Compound	Space group	System	Method	Density of states within about 0.2 eV of the Fermi energy [states/eV per atom]
Ga$_{3}$NiIr$_{2}$Ti$_{3}$	P$\bar{6}$2m	(10$\bar{1}$0) surface, 12.3 Å slab	r2SCAN+rVV10	0.641